Crystal, Symmetry, Functional, Volume [Å³/atom]
SnSi4C5, I-4, PET-OMat-S (machine-learned potential), 11.5